1. Mn7YO12 in Im-3, neutral O vacancy defect, oxygen-rich environment: r²SCAN formation energy 3.98 eV
2. Mn2NiS4 (100) surface in Fd-3m: r²SCAN specific surface energy 0.49 J m⁻²
3. AlPt2Pa in P63/mmc: r²SCAN net magnetization 0.00 μB/atom
4. ZnNaP in P63/mmc: DD-r²SCANH with spin-orbit coupling lowest direct band-to-band transition energy minus band gap in DD-r2SCANH 0.00 eV
5. Ag2Au2In in C2/c: r²SCAN ρ 13.24 g/cm^3, decomposition energy (negative if stable) 20 meV per atom, E_coh per atom 3.13 eV/atom, DOS(E_F) 0.29 per eV per atom
6. Lu2SI2 in P-3m1: r²SCAN+rVV10 ρ 7.62 g/cm^3, decomposition energy (negative if stable) -23 meV per atom, E_coh per atom 4.72 eV/atom, DOS(E_F) 0.22 per eV per atom
7. chalcopyrite-type CuPN2 (102) surface: r²SCAN+rVV10 (remark: a learned potential puts a cut that couldn't be used 0.13 J/m² lower) χ (semilocal DFT) 3.52 eV, IE (semilocal DFT) 5.60 eV
8. C15 Ir2Lu: r²SCAN E_form -0.88 eV/atom
9. Au2La6C in P21/c: r²SCAN net magnetization 0.00 μB/atom
10. Au4Zr in Pnma: r²SCAN net magnetization 0.00 μB/atom
11. monoclinic BiSrO3: DD-RSH-CAM with spin-orbit coupling calculated E_g^dir − E_g (DD-RSH-CAM) 0.91 eV
12. Ti2VIn in Cmcm: r²SCAN (remark: the magnetic order is undecided) net magnetization 0.00 μB/atom